Calculated properties

a-SiO2 slab with 4.1 surface OH per nm², triethylaluminium adsorbed on a full inhibitor layer of (dimethylamino)trimethylsilane (bound by SiMe3(NMe2) + H* → SiC3H9* + C2H7N; 2.8 per nm²), 1.45 nm² cell by transition-state theory on r²SCAN+rVV10 (remark: not checked against measurements; one patch of a glass that a learned potential made; the slab has a lower form; with estimated vibrations) => Ea(molecular desorption, 250 °C) in the Arrhenius rate law 0.59 eV, log10 A (s⁻¹), molecular desorption, 250 °C 17.5, log10 of the molecular desorption rate constant in s⁻¹ at 150 °C 10.5, log10 of the molecular desorption rate constant in s⁻¹ at 250 °C 11.9, log10 of the molecular desorption rate constant in s⁻¹ at 350 °C 12.8